DFT results

When LuTeF (Cmcm) is calculated with rev-vdW-DF2, the ρ_calc is 7.632 g/cc, the average nearest-neighbor distance is 2.503 Å, the lattice parameter a is 5.927 Å, the unit-cell parameter b is 11.48 Å, the c is 4.113 Å and the average first-shell bond length around the Lu site is 2.270 Å.
We ran SCAN on tetragonal Zr2FeCo (P4/mmm, #123) and found that its net spin moment is 0.33 Bohr magnetons per atom.